We ran DFT (r2SCAN) on Mg$_{3}$ZnY$_{2}$Si$_{4}$ (space group Fmmm) (remark: doubtful: the cell and its end members may not have kept one structure) and found that its energy of mixing from Mg2YSi2 and Zn2YSi2 in the P4/mmm structure is 3.908 meV/atom.